Simulation summary

* Zr4PdAu (P4/mmm), neutral gold antisite on the palladium site, vs. pure elements, 24 atoms/cell: r2SCAN defect formation energy 0.2 eV
* β-NaFeO2-type MgSnN2: HSE06 (remark: doubtful: two programs disagree under PBEsol) energy of formation -0.4 eV per atom
* (100)-oriented BaCuCrAs2 surface (I-4m2), 6.1 Å thick: HISS (remark: doubtful: it includes the strain energy of another functional's geometry) surface energy 1.0 J/m²
* AgCo2NiF8 (Cmmm): r2SCAN+rVV10 (remark: not the ground state) energy of formation -2.0 eV per atom
* ordered AgInSe0.5Te1.5 (C2): r2SCAN bulk modulus 43 GPa
* Sc4TiIn5 (P4/mmm), (110) surface, 4.4 Å film: PET-OMat-S (machine-learned potential) surface energy 0.9 J/m²
* ordered Sn0.4Ge0.6Se0.4Te0.6 (R3m): r2SCAN lattice constant a 4.196 Å, lattice constant c 55.40 Å
* (110)-oriented ordered Hf0.5Ti1.5Cu surface (P4mm), 8.4 Å thick: r2SCAN mean distance to the nearest neighbour 2.568 Å, distance between the film's outermost nuclei 6.599 Å, shortest distance between two atoms 2.512 Å
* HfGeN2O (Cc): PBEsol (remark: doubtful: two programs disagree under PBEsol) bulk modulus 81 GPa
* (100)-oriented La4InTe3 surface (I4/mmm), 16.0 Å thick: BLYP (remark: doubtful: it includes the strain energy of another functional's geometry) surface energy 0.3 J/m²
* chalcopyrite CdSiAs2 (I-42d): LDA energy of formation -0.1 eV per atom [experimental value: formation enthalpy -74.5 kJ/mol]
* Pd3Ni7 (P-6m2): LDA (VWN) density of states within about 0.4 eV of the Fermi level 1.661 states/eV per atom, spin polarisation near the Fermi level -55.27 %, largest spin moment on one atom 0.730 μB
* (001)-oriented HfPdAu2 surface (Pmmn), 20.0 Å thick: BLYP work function 4.3 eV
* Sc3Zn4Sn2 (P-62m): MACE-MPA-0 (machine-learned potential) elastic constant C44 58.27 GPa, highest zone-centre vibration of the computed cell 216.4 cm⁻¹, Poisson's ratio (Hill average) 0.276, longitudinal speed of sound in a polycrystal 4.611 km/s, transverse speed of sound in a polycrystal 2.566 km/s, elastic Debye temperature 316.3 K
* ordered Hf0.25Zr0.75N (C2/m), carbon at the nitrogen position (next to 1 Hf and 5 Zr), x_C = 6.25%: optB88-vdW density of states within about 0.4 eV of the Fermi level 0.324 states/eV per atom
* Sc3Co2Pd (P4/mmm), (110) surface, 4.4 Å film: r2SCAN surface energy 1.7 J/m²
* HfZrSe3 (R-3): PET-MAD-S 1.6 (machine-learned potential) volume 24 Å³ per atom
* BaMgLaRuO6 (I-4), cesium at the barium position, substitution level 1/4: LDA (remark: not the ground state) net spin moment of the cell 10.91 μB, largest spin moment on one atom 1.624 μB
* GeC (P2/m), sheet, 2 layers: HSE06+D3(BJ) computed band gap 0.5 eV
* ordered Cd0.5Zn0.5Se0.75Te0.25 (R3m), copper at the cadmium position (site 1 of 2), substitution level 1/8: r2SCAN (remark: doubtful: the moment doesn't fit the electron count, so bands are partly filled on this k-mesh) net spin moment of the cell 0.556 μB, largest spin moment on one atom 0.229 μB
* K4Ag2SbBi (Amm2): PBEsol+U volume 34 Å³ per atom
* CuSe2Br (P2_1/c), arsenic at the selenium position (site 1 of 2), substitution level 1/16: HSE06+D3(BJ) (remark: doubtful) computed widest gap near the Fermi level 0.965 eV
* FeNb2S6 (Cm): MS2 computed band gap 1.3 eV
* Tl2Se5 (C2/m): BEEF-vdW computed smallest direct gap 0.523 eV
* HfZrCTe (P6_3mc), neutral interstitial hydrogen atom, supercell size: 32 atoms: r2SCAN largest shift of a host atom 0.238 Å
* W2C, film, in (11-20) orientation,, thickness ≈ 10 Å, V substituted for the outermost W: HSE06 density of states within about 0.2 eV of the Fermi level 0.341 states/eV per atom, spin polarisation near the Fermi level 1.86 %, largest spin moment on one atom 1.386 μB
* pyrite-type IrO2, selenium at the iridium position, x_Se = 25%: r2SCAN lattice constant a 4.916 Å
* InBP2 (P3m1), (11-20) surface, 3.6 Å film: r2SCAN computed band gap 1.2 eV
* (010)-oriented ordered Cd0.5Zn0.5O surface (Pna2_1), 13.7 Å thick: MACE-MPA-0+D3(BJ) (machine-learned potential) surface energy 1.0 J/m²
* (100)-oriented SrPdRuGe2 surface (I-4m2), 8.4 Å thick: optB88-vdW computed band gap 0.0 eV
* YSc2GaN4 (R3m): HSE06 lattice constant a 3.216 Å, lattice constant c 62.02 Å
* La2Pd6BSn (C2/m), neutral interstitial tin, supercell size: 30 atoms: r2SCAN+D3(BJ)+SOC density of states within about 0.4 eV of the Fermi level 0.449 states/eV per atom